Simulation summary

According to DFT (r2SCAN), a Zn atom (bonded to 4 O; 3.79 Å from the defect) at an O vacancy holding two H (charge +2; as one H on metal and a hydroxyl; the missing O was bonded to 2 In and 1 Zn; nearest metals In at 1.8 Å, Zn at 2.5 Å, Zn at 2.7 Å, In at 2.8 Å and Zn at 3.2 Å) in amorphous In-Ga-Zn oxide (In:Ga:Zn = 2:1:2) (remark: such values missed their lab check; a learned potential made the glass; the structure isn't a minimum in HSE06; includes a lasting rearrangement of the glass) has a C_Q (e²qQ/h) of ⁶⁷Zn of 26.6 MHz and an asymmetry parameter of the nuclear quadrupole interaction of 0.84.